Relaxed structures from a DFT study of Co on Ti's site in TiO2 (P42/mnm)

They can include metastable forms and reference structures, such as a clean host or a free molecule. Learned potentials proposed many of the starting structures, and made any amorphous part.

A periodic cell (CoO96Ti47, net moment 1 μB), relaxed in HSE06:
144
Lattice="0 9.1924 8.8595 9.1924 0 -8.8595 0 9.1924 -8.8595" pbc="T T T"
O 7.793 7.787 -14.75
O 8.297 5.488 -13.284
O 8.295 10.081 -13.291
Ti 6.869 11.424 -13.316
Ti 6.934 6.907 -13.239
O 7.783 7.783 -11.811
Ti 4.542 9.121 -11.823
O 6.001 10.602 -11.812
O 7.786 12.387 -11.808
Ti 9.166 13.723 -11.825
Ti 6.873 11.462 -10.365
O 8.298 5.489 -10.332
Ti 6.879 6.92 -10.304
O 5.484 8.3 -10.336
O 3.69 10.08 -10.33
O 8.294 10.087 -10.34
O 5.481 12.896 -10.329
O 8.306 14.692 -10.331
O 7.777 3.191 -8.856
Ti 9.181 4.646 -8.871
O 5.997 6.005 -8.858
O 3.188 7.785 -8.86
O 7.786 7.79 -8.862
Ti 4.577 9.25 -8.873
O 1.33 10.524 -8.851
O 5.995 10.598 -8.861
O 7.788 12.388 -8.857
Ti 4.491 13.673 -8.858
Ti 9.147 13.808 -8.872
Co 9.181 18.371 -8.859
Ti 9.17 9.157 -8.838
O 8.314 0.864 -7.427
Ti 6.955 2.208 -7.427
O 5.478 3.706 -7.382
O 3.699 5.495 -7.386
O 8.299 5.484 -7.381
Ti 2.353 6.903 -7.411
Ti 6.841 6.882 -7.35
O 0.87 8.313 -7.427
O 5.488 8.3 -7.379
O 3.691 10.079 -7.385
O 8.296 10.089 -7.389
Ti 2.188 11.401 -7.368
Ti 6.957 11.483 -7.392
O 5.48 12.894 -7.389
O 8.305 14.686 -7.382
Ti 6.838 16.053 -7.344
O 6.014 1.392 -5.911
O 3.193 3.192 -5.904
O 7.798 3.174 -5.911
Ti 4.649 4.536 -5.892
Ti 9.157 4.529 -5.926
O 1.397 6.01 -5.908
O 6.003 5.999 -5.906
O 3.179 7.792 -5.912
O 7.785 7.786 -5.904
Ti 0.018 9.089 -5.93
Ti 4.657 9.226 -5.913
O 1.398 10.588 -5.899
O 6.001 10.595 -5.906
O 3.183 12.371 -5.91
O 7.785 12.379 -5.909
Ti 4.622 13.727 -5.896
O 6.002 15.195 -5.918
O 3.704 0.895 -4.432
Ti 2.368 2.323 -4.431
O 0.897 3.712 -4.429
O 5.489 3.7 -4.429
O 3.708 5.497 -4.422
O 8.294 5.485 -4.431
Ti 2.37 6.897 -4.441
Ti 6.967 6.9 -4.415
O 0.892 8.304 -4.438
O 5.488 8.302 -4.429
O 3.709 10.093 -4.426
O 8.304 10.092 -4.421
Ti 2.369 11.506 -4.431
Ti 6.938 11.525 -4.437
O 0.893 12.897 -4.425
O 5.492 12.899 -4.438
O 3.699 14.678 -4.429
O 5.481 17.485 -4.425
Ti 0.041 4.625 -2.969
O 3.189 7.785 -2.95
O 7.8 7.802 -2.969
Ti 4.664 9.216 -2.961
Ti 0.023 9.264 -2.971
O 3.191 12.384 -2.952
O 5.996 15.195 -2.95
O 3.17 3.174 -2.94
Ti 4.655 4.694 -2.917
O 1.403 6 -2.948
O 6.011 6.012 -2.942
Ti 9.137 9.255 -2.886
O 1.403 10.597 -2.949
O 6.01 10.592 -2.946
O 7.79 12.374 -2.947
Ti 4.561 13.877 -2.944
O 1.393 15.21 -2.949
O 3.176 16.992 -2.948
Ti 2.242 2.292 -1.527
O 0.885 3.692 -1.473
O 3.708 5.485 -1.469
Ti 2.275 6.949 -1.493
O 0.895 8.301 -1.475
O 5.499 8.311 -1.475
O 3.702 10.087 -1.473
Ti 2.296 11.508 -1.469
Ti 6.845 11.574 -1.471
O 0.891 12.896 -1.478
O 5.489 12.899 -1.475
O 3.695 14.685 -1.48
Ti 2.216 16.108 -1.46
Ti 6.925 6.943 -1.413
O 8.319 10.067 -1.428
O 0.869 17.511 -1.434
O 3.16 3.161 0
O 1.4 5.997 0
O 6.055 6.057 -0.003
O 3.191 7.788 0
O 7.864 7.867 -0.012
Ti 4.556 9.208 -0.01
O 1.404 10.601 0.001
O 5.996 10.602 0.001
O 3.187 12.386 -0.003
Ti 4.568 13.778 0.033
O 1.406 15.195 0
O 0.882 3.685 1.476
O 3.696 5.48 1.465
Ti 2.33 6.84 1.476
O 0.885 8.3 1.476
O 5.491 8.302 1.479
O 3.7 10.083 1.478
Ti 2.242 11.472 1.473
O 0.895 12.897 1.481
O 3.193 7.783 2.948
Ti 4.57 9.145 2.937
O 1.403 10.596 2.948
Ti 0.066 13.834 2.943
O 1.409 5.998 2.951
Ti 0.051 9.169 2.985
Ti 2.231 6.869 4.423
O 0.895 8.294 4.424
O 1.397 10.59 5.9

A periodic cell (CoO96Ti47, net moment 5 μB), relaxed in HSE06:
144
Lattice="0 9.1924 8.8595 9.1924 0 -8.8595 0 9.1924 -8.8595" pbc="T T T"
O 7.787 7.788 -14.764
Ti 9.148 9.167 -14.781
O 8.299 5.492 -13.293
O 5.492 8.302 -13.291
O 8.301 10.085 -13.277
Ti 9.191 4.556 -11.818
O 7.788 7.787 -11.808
Ti 4.609 9.164 -11.817
Ti 9.184 9.222 -11.842
O 5.999 10.598 -11.807
O 7.786 12.387 -11.81
O 8.297 5.491 -10.334
Ti 6.933 6.936 -10.336
O 5.49 8.299 -10.338
O 3.7 10.082 -10.337
O 8.297 10.09 -10.336
Ti 6.899 11.435 -10.349
O 5.489 12.899 -10.333
O 8.306 14.688 -10.336
O 7.788 3.192 -8.861
Ti 4.628 4.603 -8.854
Ti 9.151 4.603 -8.861
O 6.002 6.004 -8.858
O 3.186 7.794 -8.861
O 7.788 7.789 -8.862
Ti 4.569 9.213 -8.865
O 5.997 10.594 -8.863
O 7.791 12.389 -8.859
Ti 4.658 13.768 -8.86
Ti 9.143 13.779 -8.862
O 6.009 15.2 -8.858
Ti 6.941 2.262 -7.391
O 5.483 3.71 -7.38
O 3.707 5.487 -7.379
O 8.298 5.49 -7.386
Ti 6.861 6.899 -7.377
Ti 2.256 6.952 -7.399
O 5.489 8.298 -7.385
O 3.698 10.08 -7.383
O 8.297 10.089 -7.389
Ti 6.95 11.448 -7.377
Ti 2.238 11.464 -7.399
O 5.486 12.897 -7.388
O 8.304 14.686 -7.383
Ti 6.87 16.091 -7.38
O 8.276 0.92 -7.327
O 0.918 8.28 -7.326
O 5.988 1.411 -5.899
O 3.19 3.193 -5.905
O 7.782 3.206 -5.897
Ti 4.551 4.59 -5.946
O 1.408 5.99 -5.899
O 6.002 6.005 -5.905
O 3.204 7.786 -5.895
O 7.788 7.787 -5.913
Ti 9.173 9.15 -5.873
Ti 4.614 9.206 -5.908
O 1.406 10.599 -5.902
O 5.998 10.594 -5.914
O 3.191 12.384 -5.909
O 7.785 12.381 -5.913
Ti 4.554 13.729 -5.904
O 6.006 15.199 -5.912
O 3.703 0.896 -4.431
Ti 6.883 2.384 -4.421
O 0.893 3.704 -4.429
O 5.492 3.704 -4.424
O 3.701 5.494 -4.423
O 8.3 5.493 -4.43
Ti 2.327 6.938 -4.423
Ti 6.892 6.85 -4.417
O 0.897 8.298 -4.419
O 5.492 8.303 -4.428
O 3.701 10.086 -4.433
O 8.3 10.085 -4.443
Ti 2.297 11.451 -4.428
Ti 6.89 11.552 -4.445
O 0.892 12.895 -4.432
O 5.493 12.893 -4.442
O 3.702 14.684 -4.437
Ti 6.88 16.037 -4.433
O 3.19 3.19 -2.95
O 6.002 6.003 -2.956
O 3.194 7.788 -2.951
O 7.787 7.787 -2.957
Ti 4.631 9.186 -2.955
O 1.407 10.598 -2.954
O 5.986 10.603 -2.962
O 3.191 12.384 -2.956
O 7.784 12.398 -2.968
Ti 0.046 13.793 -2.953
O 1.408 15.181 -2.964
O 6.002 15.195 -2.96
O 3.204 16.979 -2.969
Ti 4.593 4.633 -2.95
O 1.405 6 -2.948
Ti 9.188 9.242 -2.932
Ti 4.578 13.828 -2.912
Ti 2.319 2.329 -1.466
O 0.887 3.699 -1.481
O 3.702 5.491 -1.478
Ti 2.265 6.85 -1.49
Ti 6.951 6.951 -1.464
O 0.898 8.295 -1.469
O 5.495 8.306 -1.479
O 3.703 10.087 -1.474
O 8.272 10.113 -1.536
Ti 6.881 11.434 -1.469
Ti 2.336 11.525 -1.472
O 0.896 12.898 -1.477
O 5.486 12.901 -1.482
O 3.709 14.68 -1.484
Ti 2.219 16.122 -1.47
O 0.914 17.471 -1.537
Co 0.007 0.008 -0.001
O 1.392 1.396 0.001
O 3.182 3.183 -0.003
O 1.405 5.993 -0.003
O 3.2 7.788 0.002
O 7.8 7.803 -0.004
Ti 0.059 9.166 0.004
Ti 4.537 9.171 -0.001
O 1.405 10.597 0.001
O 6.006 10.6 -0.001
O 3.189 12.383 -0.003
O 1.402 15.204 -0.001
O 0.885 3.696 1.478
O 3.7 5.49 1.474
Ti 2.334 6.861 1.481
O 0.896 8.296 1.468
O 5.495 8.305 1.477
O 3.703 10.086 1.474
Ti 2.262 11.486 1.483
O 0.895 12.896 1.475
O 1.405 5.995 2.946
O 3.193 7.783 2.947
Ti 4.644 9.238 2.949
O 1.409 10.601 2.949
Ti 0.02 4.61 2.951
Ti 0.052 13.836 2.951
Ti 2.336 6.924 4.417
O 0.898 8.296 4.413
Ti 2.31 11.462 4.436
O 1.406 10.599 5.897

A periodic cell (CoO96Ti47, charge -1, net moment 2 μB), relaxed in HSE06:
144
Lattice="0 9.1924 8.8595 9.1924 0 -8.8595 0 9.1924 -8.8595" pbc="T T T"
O 7.785 7.783 -14.766
O 8.303 5.487 -13.288
Ti 6.927 6.919 -13.303
O 8.295 10.084 -13.298
Ti 9.143 9.232 -11.864
O 7.787 7.786 -11.817
Ti 4.544 9.136 -11.81
O 6.002 10.599 -11.817
O 7.786 12.382 -11.816
Ti 9.149 13.741 -11.817
O 8.301 5.485 -10.335
Ti 6.862 6.853 -10.341
O 5.487 8.295 -10.336
O 3.712 10.085 -10.338
O 8.295 10.079 -10.339
Ti 6.83 11.52 -10.343
O 5.492 12.89 -10.346
O 8.297 14.671 -10.339
O 7.79 3.185 -8.862
O 6.008 6.004 -8.86
O 3.192 7.784 -8.859
O 7.789 7.788 -8.86
Ti 4.626 9.217 -8.862
Ti 9.103 9.17 -8.868
O 1.458 10.646 -8.861
O 5.998 10.595 -8.863
O 7.785 12.383 -8.861
Ti 9.19 13.785 -8.861
O 7.738 16.926 -8.86
O 8.303 0.885 -7.409
Ti 6.849 2.303 -7.402
O 5.489 3.691 -7.389
O 3.701 5.488 -7.385
O 8.299 5.482 -7.385
Ti 2.321 6.946 -7.403
Ti 6.852 6.86 -7.38
O 0.889 8.307 -7.403
O 5.49 8.298 -7.385
O 3.714 10.089 -7.383
O 8.295 10.088 -7.39
Ti 2.287 11.477 -7.405
Ti 6.951 11.501 -7.373
O 5.494 12.896 -7.377
O 8.299 14.674 -7.382
Ti 6.895 16.1 -7.411
Ti 0.001 9.238 -6.014
O 6.006 1.396 -5.915
O 3.188 3.188 -5.91
O 7.795 3.183 -5.916
Ti 9.15 4.535 -5.912
Ti 4.567 4.621 -5.895
O 1.395 6.007 -5.911
O 6.001 5.998 -5.915
O 3.181 7.794 -5.916
O 7.789 7.784 -5.905
Ti 4.638 9.24 -5.905
O 1.407 10.601 -5.912
O 6.004 10.592 -5.905
O 3.201 12.385 -5.887
O 7.788 12.376 -5.906
Ti 4.658 13.794 -5.926
O 5.996 15.183 -5.889
Ti 2.349 11.527 -4.453
Ti 2.349 2.334 -4.408
Ti 6.815 2.284 -4.435
O 0.897 3.706 -4.431
O 5.491 3.694 -4.445
O 3.708 5.491 -4.443
O 8.298 5.482 -4.432
Ti 6.933 6.914 -4.417
Ti 2.268 6.986 -4.434
O 0.9 8.301 -4.431
O 5.491 8.299 -4.432
O 3.711 10.086 -4.43
O 8.303 10.089 -4.432
Ti 6.979 11.466 -4.422
O 0.892 12.893 -4.43
O 5.498 12.893 -4.418
O 3.698 14.678 -4.418
Ti 2.31 15.986 -4.429
O 5.486 17.486 -4.43
O 3.197 3.196 -2.973
Ti 0.049 4.618 -2.958
O 1.402 6.002 -2.956
O 5.994 5.992 -2.971
O 3.186 7.787 -2.956
O 7.787 7.78 -2.955
Ti 4.654 9.221 -2.953
O 3.193 12.376 -2.951
Ti 4.644 13.739 -2.956
Ti 4.597 4.665 -2.946
O 1.4 10.594 -2.947
O 6.012 10.581 -2.95
O 7.8 12.368 -2.946
O 1.402 15.194 -2.947
O 6.002 15.188 -2.947
O 3.188 16.981 -2.946
Ti 2.29 2.288 -1.454
O 0.901 3.711 -1.479
O 3.707 5.488 -1.483
Ti 6.904 6.9 -1.45
Ti 2.257 6.977 -1.488
O 0.896 8.293 -1.474
O 5.484 8.294 -1.48
O 3.702 10.079 -1.476
O 8.313 10.073 -1.458
Ti 2.252 11.444 -1.494
Ti 6.962 11.47 -1.457
O 0.888 12.888 -1.476
O 5.491 12.889 -1.476
O 3.697 14.676 -1.472
Ti 2.306 16.028 -1.464
O 0.891 17.489 -1.452
O 3.209 3.207 -0.002
Ti 0.015 4.627 -0.001
Ti 4.553 4.621 0.01
O 1.403 5.998 0.002
O 5.985 5.984 -0.002
O 3.19 7.786 0.001
Ti 4.572 9.192 -0.002
O 1.405 10.595 0
O 6.001 10.591 -0.003
O 3.192 12.38 -0.001
Ti 4.526 13.713 -0.002
O 1.404 15.187 0
Co 0.001 18.38 0
O 0.897 3.708 1.477
O 3.705 5.484 1.483
Ti 2.249 6.913 1.485
O 0.893 8.288 1.48
O 5.482 8.292 1.478
O 3.7 10.076 1.474
Ti 2.245 11.449 1.491
O 0.89 12.891 1.474
O 1.404 10.59 2.945
O 1.409 6 2.955
O 3.192 7.783 2.954
Ti 4.562 9.145 2.953
Ti 0.025 9.156 3.011
Ti 0.048 13.848 2.95
O 0.891 8.296 4.437
O 3.705 10.08 4.427
O 1.413 10.594 5.91
Ti 0.07 9.173 6

A periodic cell (CoO96Ti47, charge -2, net moment 3 μB), relaxed in HSE06:
144
Lattice="0 9.1924 8.8595 9.1924 0 -8.8595 0 9.1924 -8.8595" pbc="T T T"
O 7.78 7.782 -14.765
Ti 9.152 9.176 -14.82
O 8.304 5.494 -13.295
O 5.494 8.307 -13.293
O 8.298 10.086 -13.267
Ti 9.174 9.21 -11.872
Ti 9.178 4.556 -11.823
O 7.789 7.788 -11.8
Ti 4.594 9.17 -11.82
O 5.998 10.6 -11.807
O 7.781 12.384 -11.808
Ti 6.933 6.941 -10.35
Ti 6.934 11.427 -10.359
O 8.3 5.491 -10.331
O 5.49 8.303 -10.335
O 3.703 10.081 -10.341
O 8.297 10.093 -10.334
O 5.485 12.898 -10.338
O 8.304 14.682 -10.339
O 7.791 3.19 -8.861
Ti 4.673 4.636 -8.853
Ti 9.16 4.608 -8.864
O 6.003 6.005 -8.86
O 3.183 7.798 -8.861
O 7.786 7.789 -8.861
Ti 4.593 9.218 -8.865
O 5.994 10.594 -8.861
O 7.79 12.392 -8.861
Ti 4.656 13.752 -8.861
Ti 9.143 13.755 -8.863
Ti 6.922 2.248 -7.397
O 5.484 3.716 -7.379
O 3.711 5.489 -7.378
O 8.301 5.491 -7.389
Ti 2.243 6.945 -7.405
Ti 6.914 6.937 -7.369
O 5.49 8.302 -7.387
O 3.703 10.08 -7.379
O 8.297 10.092 -7.393
Ti 6.946 11.423 -7.371
Ti 2.264 11.484 -7.401
O 5.486 12.896 -7.383
O 8.304 14.682 -7.381
Ti 6.899 16.105 -7.406
O 8.251 0.946 -7.27
O 0.942 8.256 -7.266
O 5.973 1.419 -5.893
O 3.19 3.194 -5.911
O 7.776 3.223 -5.888
Ti 4.557 4.614 -5.944
Ti 9.179 4.575 -5.904
O 1.415 5.976 -5.892
O 6.003 6.007 -5.906
O 3.219 7.781 -5.886
O 7.789 7.788 -5.921
Ti 4.588 9.183 -5.91
O 1.411 10.605 -5.9
O 6 10.597 -5.915
O 3.197 12.389 -5.896
O 7.783 12.381 -5.914
Ti 4.56 13.737 -5.906
O 5.998 15.19 -5.894
Ti 9.189 9.179 -5.847
O 8.298 10.086 -4.455
Ti 6.89 11.559 -4.461
Ti 6.856 16.027 -4.455
Ti 6.87 2.389 -4.408
O 5.492 3.703 -4.427
O 3.701 5.494 -4.429
O 8.304 5.495 -4.427
Ti 6.855 6.839 -4.406
Ti 2.33 6.94 -4.411
O 0.9 8.294 -4.407
O 5.494 8.306 -4.426
O 3.699 10.083 -4.433
Ti 2.278 11.449 -4.428
O 0.888 12.893 -4.433
O 5.492 12.892 -4.439
O 3.702 14.684 -4.433
O 3.196 3.198 -2.969
O 5.996 5.997 -2.969
O 7.78 7.782 -2.956
Ti 4.65 9.227 -2.956
O 1.409 10.601 -2.952
O 5.972 10.61 -2.968
O 3.19 12.385 -2.951
O 7.777 12.414 -2.976
Ti 0.061 13.836 -2.956
O 1.415 15.168 -2.969
O 6.003 15.198 -2.957
O 3.219 16.973 -2.977
Ti 4.549 4.585 -2.94
O 1.407 6 -2.947
O 3.191 7.783 -2.949
Ti 9.158 9.195 -2.898
Ti 4.566 13.816 -2.908
O 8.249 10.139 -1.593
O 0.94 17.449 -1.596
O 0.885 3.701 -1.484
O 3.699 5.489 -1.483
Ti 2.271 6.862 -1.501
Ti 6.918 6.922 -1.455
O 0.903 8.292 -1.461
O 5.489 8.305 -1.482
O 3.704 10.086 -1.472
Ti 6.904 11.44 -1.465
Ti 2.331 11.527 -1.466
O 0.895 12.9 -1.473
O 5.486 12.906 -1.482
O 3.712 14.681 -1.485
Ti 2.237 16.136 -1.465
Ti 2.285 2.298 -1.439
Co 0.001 0.003 -0.001
O 1.447 1.45 -0.001
O 3.2 3.202 -0.001
O 1.406 5.987 -0.001
O 5.989 5.99 0
O 7.744 7.747 0
O 3.204 7.785 0
Ti 4.523 9.146 -0.005
Ti 0.096 9.178 0.007
O 1.407 10.598 -0.001
O 6.014 10.601 -0.001
O 3.186 12.38 -0.002
O 1.401 15.211 -0.001
O 0.884 3.7 1.482
O 3.698 5.489 1.48
Ti 2.31 6.838 1.49
O 0.901 8.295 1.462
O 5.49 8.305 1.48
O 3.704 10.086 1.472
Ti 2.308 11.515 1.489
O 0.895 12.899 1.471
O 1.408 5.997 2.945
O 3.193 7.78 2.946
Ti 4.649 9.238 2.946
O 1.41 10.602 2.946
Ti 0.059 13.846 2.949
Ti 2.343 6.925 4.402
O 0.901 8.293 4.403
O 3.699 10.083 4.43
O 0.888 12.893 4.432
Ti 2.287 11.453 4.452
O 1.411 10.604 5.897
